Formula	Space group	System	Functional	Remark	Result	lab value
Au₃Na₂	-	(100) film, about 7 Å thick	DFT-PBE	-	E_vac − EF 3.99 eV	-
D019 SnNi₃(0001) surface	-	8.4 Å film	RPBE	doubtful: it includes the strain energy of another functional's geometry	surface energy γ 1.09 J/m²	-
2H-Si₀.₅Ge₀.₅(101̄0) surface	-	3.4 Å film, hydrogen-capped	DFT-PBEsol	-	theoretical VBM–CBM gap 1.68 eV	Si0.5Ge0.5 (alloy, amorphous): optical gap 1.43 eV (film, hydrogenated a-Si,Ge:H, about 50 at.% Ge, magnetron sputtered, Tauc plot)
AlIn₂ScN₄	#12	-	DFT-PBE	-	theoretical widest band gap in the vicinity of the Fermi level 1.584 eV; theoretical electronic gap between occupied and empty levels 1.584 eV	-